When the gas-phase dissociation GaEt2⁻ → GaEt + C2H5⁻ is calculated with ωB97M-V//ωB97X-D3(BJ) (remark: not checked against measurements), the energy change on dissociation at 0 K is 2.49 eV.

We ran ωB97M-V//ωB97X-D3(BJ) on the gas-phase dissociation W(CO)3(NH3)⁻ → W(CO)2(NH3)⁻ + CO (remark: not checked against measurements) and found that its energy change on dissociation at 0 K is 2.89 eV.

We ran ωB97M-V//ωB97X-D3(BJ) on the gas-phase dissociation SiMe2(iBu)⁻ → SiMe2⁻ + iBu (remark: not checked against measurements) and found that its energy change on dissociation at 0 K is 3.15 eV.

When the gas-phase dissociation SiF(NH3)⁺ → SiF⁺ + NH3 is calculated with ωB97M-V//ωB97X-D3(BJ) (remark: not checked against measurements), the energy change on dissociation at 0 K is 2.12 eV.

When the gas-phase dissociation tBuI⁻ (in loosely held pieces) → CH3CICH3⁻ + CH3 (parent molecule: tert-butyl iodide) is calculated with ωB97M-V//ωB97X-D3(BJ) (remark: not checked against measurements), the energy change on dissociation at 0 K is 3.76 eV.

When I loss from GeClI⁺ to give GeCl⁺ in the gas phase is calculated with ωB97M-V//ωB97X-D3(BJ) (remark: not checked against measurements), the energy change on dissociation at 0 K is 0.53 eV.

When the gas-phase dissociation SbFBr⁻ → SbF⁻ + Br is calculated with ωB97M-V//ωB97X-D3(BJ) (remark: not checked against measurements; a ground state's spin is unsure), the energy change on dissociation at 0 K is 3.13 eV.

When the gas-phase dissociation GaMe2(PH3)⁺ → GaMe2⁺ + PH3 is calculated with ωB97M-V//ωB97X-D3(BJ) (remark: not checked against measurements), the energy change on dissociation at 0 K is 0.92 eV.

We ran ωB97M-V//ωB97X-D3(BJ) on gas-phase fragmentation of the HfCl(NH2)⁻ anion to HfCl⁻ and neutral NH2 (remark: not checked against measurements) and found that its energy change on dissociation at 0 K is 4.86 eV.

We ran ωB97M-V//ωB97X-D3(BJ) on the unimolecular decomposition WOCl4(AsH3)⁻ → O⁻ + WCl4(AsH3) in vacuum (remark: not checked against measurements; far from the other functionals) and found that its energy change on dissociation at 0 K is 7.75 eV.

We ran ωB97M-V//ωB97X-D3(BJ) on the gas-phase dissociation AcOEt⁻ (in loosely held pieces) → OEt⁻ + CH3CO (parent molecule: ethyl acetate) (remark: not checked against measurements; the ion is at best metastable) and found that its energy change on dissociation at 0 K is 2.27 eV.

We ran ωB97M-V//ωB97X-D3(BJ) on the unimolecular decomposition AsHBr2⁻ → Br⁻ + AsHBr in vacuum (remark: not checked against measurements) and found that its energy change on dissociation at 0 K is 1.18 eV.

We ran ωB97M-V//ωB97X-D3(BJ) on the gas-phase dissociation GaMe(nBu)⁺ → Ga(nBu) + CH3⁺ (remark: not checked against measurements) and found that its energy change on dissociation at 0 K is 5.64 eV.

When the gas-phase dissociation CoH(CO)4⁺ → CoH(CO)3⁺ + CO is calculated with ωB97M-V//ωB97X-D3(BJ) (remark: not checked against measurements; far from the other functionals; the double hybrid and the other functionals disagree), the energy change on dissociation at 0 K is 0.87 eV.

We ran ωB97M-V//ωB97X-D3(BJ) on the gas-phase dissociation SiF3(NHtBu)⁻ → SiF2(NHtBu) + F⁻ (remark: not checked against measurements; the ion is at best metastable; a dipole-bound anion wouldn't show in this basis) and found that its energy change on dissociation at 0 K is 2.87 eV.

When the gas-phase dissociation RuCpH(CO)2⁻ → RuH(CO)2⁻ + Cp is calculated with ωB97M-V//ωB97X-D3(BJ) (remark: not checked against measurements; the ion is at best metastable; a dipole-bound anion wouldn't show in this basis), the energy change on dissociation at 0 K is 2.92 eV.

We ran ωB97M-V//ωB97X-D3(BJ) on the gas-phase dissociation HfCl3I⁻ → HfCl3⁻ + I (remark: not checked against measurements) and found that its energy change on dissociation at 0 K is 3.59 eV.

We ran ωB97M-V//ωB97X-D3(BJ) on the gas-phase dissociation hmds⁺ (rearranged) → (CH3)3SiN + SiMe3⁺ (parent molecule: bis(trimethylsilyl)aminyl radical) (remark: not checked against measurements) and found that its energy change on dissociation at 0 K is 4.94 eV.

We ran ωB97M-V//ωB97X-D3(BJ) on the gas-phase dissociation GeCl(NMe2)2⁻ → Ge(NMe2)2⁻ + Cl (remark: not checked against measurements) and found that its energy change on dissociation at 0 K is 4.66 eV.

When the gas-phase dissociation Al(NMe2)⁺ → Al⁺ + NMe2 is calculated with ωB97M-V//ωB97X-D3(BJ) (remark: not checked against measurements), the energy change on dissociation at 0 K is 1.75 eV.

When the splitting of NbO(OH)3⁺ in vacuum into neutral NbO(OH)2 and the OH cation is calculated with ωB97M-V//ωB97X-D3(BJ) (remark: not checked against measurements), the energy change on dissociation at 0 K is 7.74 eV.

When the gas-phase dissociation GaMe2I⁻ → GaMe2⁻ + I is calculated with ωB97M-V//ωB97X-D3(BJ) (remark: not checked against measurements), the energy change on dissociation at 0 K is 3.02 eV.

When gas-phase elimination of the NCO⁻ anion from YCl2(NCO)⁻ to leave YCl2 is calculated with ωB97M-V//ωB97X-D3(BJ) (remark: not checked against measurements), the energy change on dissociation at 0 K is 3.34 eV.

When the gas-phase dissociation Ru(allyl)I(CO)2⁻ → RuI(CO)2⁻ + allyl is calculated with ωB97M-V//ωB97X-D3(BJ) (remark: not checked against measurements), the energy change on dissociation at 0 K is 1.93 eV.

We ran ωB97M-V//ωB97X-D3(BJ) on the breakup of the free negative ion SiCl3Br⁻ into SiCl2Br⁻ and Cl fragments (remark: not checked against measurements) and found that its energy change on dissociation at 0 K is 2.47 eV.

We ran ωB97M-V//ωB97X-D3(BJ) on O loss from TeOBr⁺ to give TeBr⁺ in the gas phase (remark: not checked against measurements) and found that its energy change on dissociation at 0 K is 3.03 eV.

We ran ωB97M-V//ωB97X-D3(BJ) on the gas-phase dissociation WEtCl5⁺ (rearranged) → WEtCl4⁺ + Cl (remark: not checked against measurements) and found that its energy change on dissociation at 0 K is 2.87 eV.

We ran ωB97M-V//ωB97X-D3(BJ) on the gas-phase dissociation Zn(NMe2)⁺ → Zn + NMe2⁺ (remark: not checked against measurements; a ground state's spin is unsure; the ion is taken intact, though it has a lower isomer) and found that its energy change on dissociation at 0 K is 1.88 eV.

When the gas-phase dissociation HfMeCl3⁻ → HfCl3 + CH3⁻ is calculated with ωB97M-V//ωB97X-D3(BJ) (remark: not checked against measurements), the energy change on dissociation at 0 K is 4.15 eV.

When the gas-phase dissociation BBr3(SMe2)⁻ (in loosely held pieces) → BBr3⁻ + Me2S is calculated with ωB97M-V//ωB97X-D3(BJ) (remark: not checked against measurements), the energy change on dissociation at 0 K is 0.99 eV.

When the gas-phase dissociation BCl3(AsH3)⁺ (in loosely held pieces) → BCl2(AsH3)⁺ + Cl is calculated with ωB97M-V//ωB97X-D3(BJ) (remark: not checked against measurements; DFT may falsely share the charge between the ion's pieces), the energy change on dissociation at 0 K is 1.48 eV.

When Cl loss from RhOCl2⁺ to give RhOCl⁺ in the gas phase is calculated with ωB97M-V//ωB97X-D3(BJ) (remark: not checked against measurements; a ground state's spin is unsure), the energy change on dissociation at 0 K is 2.04 eV.